Calculated properties

Within r2SCAN+rVV10, I7 Nb1 Ta2 (#71) (non-spin-polarized) is found to have a calculated density of 6.38 g/cm³ and an E_coh of 3.91 eV per atom.

F7 K1 Sc2 (#65) was studied in DFT (r2SCAN), where its calculated density equals 3.12 g/cm³, its E_hull (compound itself excluded from the hull) equals -25 meV/atom and its E_coh equals 5.57 eV per atom.

Li1 Rb1 Te1 (#129) was studied in r2SCAN+rVV10, where its calculated density equals 3.83 g/cm³, its E_hull (compound itself excluded from the hull) equals -65 meV/atom and its E_coh equals 2.90 eV per atom.

Within DFT (r2SCAN), PdBrF (P3m1) is found to have a calculated density of 5.43 g/cm³, an E_hull (compound itself excluded from the hull) of 21 meV/atom and an E_coh of 3.00 eV per atom.

Within r2SCAN+rVV10, Al1 I7 Li1 Sb1 (#4) is found to have a calculated density of 4.45 g/cm³, an E_hull (compound itself excluded from the hull) of 35 meV/atom and an E_coh of 2.53 eV per atom.

Within DFT (r2SCAN), Co3 Fe1 Zr2 (#166) is found to have a calculated density of 8.05 g/cm³, an E_hull (compound itself excluded from the hull) of 68 meV/atom, an E_coh of 5.25 eV per atom and a DOS(EF) of 0.74 per eV per atom.

Within r2SCAN+rVV10, Cl3 N2 Re1 (#8) is found to have a calculated density of 3.30 g/cm³, an E_hull (compound itself excluded from the hull) of 69 meV/atom and an E_coh of 4.14 eV per atom.

Ga1 Na1 Sn2 (#20) was studied in DFT (r2SCAN), where its calculated density equals 5.10 g/cm³, its E_hull (compound itself excluded from the hull) equals -27 meV/atom and its E_coh equals 2.82 eV per atom.

When C2 N2 Ni1 (tetragonal) is measured, the density is 2.393 g/cm³. C2 N2 Ni1 (#63) was studied in r2SCAN+rVV10, where its calculated density equals 2.56 g/cm³, its E_hull (compound itself excluded from the hull) equals 320 meV/atom and its E_coh equals 5.68 eV per atom.

FeNb2S4 (Pc) was studied in r2SCAN+rVV10, where its calculated density equals 5.14 g/cm³ and its E_coh equals 5.53 eV per atom.

As measured, Ta3AlC2 (P63/mmc) has a density of 12.2 g/cm³ (theoretical density from lattice parameters). Within DFT (r2SCAN), Ta₃AlC₂ MAX phase is found to have a calculated density of 12.45 g/cm³, an E_hull (compound itself excluded from the hull) of -16 meV/atom, an E_coh of 7.77 eV per atom and a DOS(EF) of 0.07 per eV per atom.

K1 Mn1 O4 V1 (#148) was studied in r2SCAN+U, where its calculated density equals 3.11 g/cm³ and its E_hull (compound itself excluded from the hull) equals -35 meV/atom.